Calculated properties

Hf3ZrFe4 in P4/mmm; DFT-LDA; mean density of states in a window of roughly ±0.4 eV centred on E_F: 0.664 states/eV per atom
Zn₃PbTe₄ in Pm3̄m, #221; MACE-MPA-0 (machine-learned potential); cell volume per atom: 27.4 Å³ per atom
BeAs₂ in C2/c, #15, P = 4 GPa; GGA-PBEsol (remark: doubtful: the gap is so narrow that the bands may be inverted); electron effective mass m*: 0.14 mₑ
PbSi₃C₂Ge₂ in Cm, #8, P = 1.5 GPa; r2SCAN meta-GGA; cell volume per atom: 17.9 Å³ per atom
Hf₅Zn₂Al in I4/mmm, #139; HSE06 hybrid DFT; ΔE_f: -0.18 eV per atom
BiTlSeTe in P6̄m2, #187; r2SCAN meta-GGA; θ_D from the mean sound velocity: 154.1 K
TaMnPd₆ in P4/mmm, #123, P = 15 GPa; HSE06 hybrid DFT; mean density of states in a window of roughly ±0.2 eV centred on E_F: 0.206 states/eV per atom; electron spin polarization in an energy window around E_F: 15.91 %; largest single-site spin moment (m_max): 4.414 μB
Hf₆ZrTiAs₂ in P4/mmm, #123; r2SCAN meta-GGA; mean density of states in a window of roughly ±0.2 eV centred on E_F: 0.801 states/eV per atom
Zr₃Ni₄Si₃Ge in Imm2, #44; optB86b-vdW; mean density of states in a window of roughly ±0.4 eV centred on E_F: 0.415 states/eV per atom
IrAsTe in Pca2₁, #29, ε_[010] = -0.75%, uniaxial; HSE06 hybrid DFT; cell volume per atom: 19.5 Å³ per atom
CaTiBr6 in R-3; DFT-LDA; ΔE_f: -1.77 eV per atom
CAuClSe in Cmcm, -1.5% biaxial strain in the (010) plane; r2SCAN+rVV10; electron effective mass m*: 0.83 mₑ
tetragonal CaTiO3 in I4/mcm, -3% biaxial strain in the (001) plane; r2SCAN meta-GGA; strain energy: 23.16 meV/atom; average in-plane stress (tensile positive): -11.18 GPa
Hf3TiO8 in R-3m, at 8 GPa; r2SCAN meta-GGA; direction-averaged hole mass m_h (harmonic mean): 0.737 mₑ
CuCo in Pmma; EAM (force field); VRH shear modulus G: 61.56 GPa; polycrystalline Young's modulus (Hill): 161.7 GPa; Poisson's ratio (Voigt–Reuss–Hill average): 0.313; v_L (polycrystal): 5.053 km/s; speed of sound (shear waves, polycrystal): 2.635 km/s; θ_D from the mean sound velocity: 389.2 K
CaBi₂GeO₆ in R3, #146, lattice fixed to that of CaBi₂NbO₆; QSGW; calculated lowest direct band-gap energy E_dir: 4.647 eV; median energy of optical transitions: 8.047 eV
TiSn2Se3S3 in R3; HSE06+D3(BJ); calculated lowest direct band-gap energy E_dir: 1.239 eV
Ta₂Zn in Fmmm, #69; r2SCAN meta-GGA; mean density of states in a window of roughly ±0.2 eV centred on E_F: 0.693 states/eV per atom; average electron speed at the Fermi level: 4.669 10⁵ m/s
Cu2CoHfSe4 in I-42m; r2SCAN meta-GGA; largest single-site spin moment (m_max): 2.369 μB
Rh₈Ag in I4/mmm, #139; SevenNet-0 (machine-learned potential) (remark: doubtful: it relaxed to a cell whose proportions differ from the given one's by over 8%); ΔE_f: 0.13 eV per atom
Cd₆Rh₂Pt in P3̄m1, #164; MACE-MPA-0 (machine-learned potential); cell volume per atom: 18.4 Å³ per atom
Sn₆H₁₈F₂N₂Pd in C2/m, #12, P = 3 GPa; GW (G₀W₀@PBE); calculated lowest direct band-gap energy E_dir: 3.393 eV
brookite (titanium dioxide), +3.38% shear deformation between [001] and [010]; PET-OMAD-S (machine-learned potential); strain energy: 2.979 meV/atom; shearing stress: 2.702 GPa
BiSbTe₃, sheet, uniaxial Δa/a_0 = +1%, with a the shortest lattice vector; PET-OMat-S (machine-learned potential); strain energy: 0.467 meV/atom; σ_2D (uniaxial, tensile positive): 0.450 N/m
Fe3Ni7 in C2/m; HSE06 hybrid DFT (remark: doubtful: it includes the strain energy of another functional's geometry); ΔE_f: -0.22 eV per atom
MgCoAgIn in P-42m; MACE-MPA-0 (machine-learned potential); cell volume per atom: 16.9 Å³ per atom
ordered In₀.₆Al₀.₄P in C2/m, #12, -2.4% biaxial strain parallel to (001); GGA-PBEsol; mean density of states in a window of roughly ±0.2 eV centred on E_F: 0.387 states/eV per atom; strain energy: 10.95 meV/atom; average in-plane stress (tensile positive): -4.135 GPa
Ba₂Pt₄CuGe₃ in P4̄m2, #115; DFT-LDA; mean density of states in a window of roughly ±0.2 eV centred on E_F: 0.557 states/eV per atom
TiBiO₃ in R3̄c, #167; r2SCAN+rVV10; mean density of states in a window of roughly ±0.2 eV centred on E_F: 0.392 states/eV per atom
Sn₂Ge₃C in Cm, #8; r2SCAN meta-GGA; a-axis lattice constant: 13.10 angstrom; cell parameter along the b axis: 3.952 angstrom; c lattice constant: 5.643 angstrom; crystallographic density D_x: 5.861 g/cm^3; average nearest-neighbor distance: 2.236 angstrom; cell angle beta (conventional cell): 114.9 degrees
La₂Zn₅Ga₃ in P4̄m2, #115; GGA-PBEsol (remark: doubtful); mean density of states in a window of roughly ±0.2 eV centred on E_F: 0.361 states/eV per atom
Mg₄PdCu₂ in R3̄m, #166; PET-OMat-S (machine-learned potential) (remark: without LO-TO splitting); highest optical phonon frequency at Γ: 280 cm-1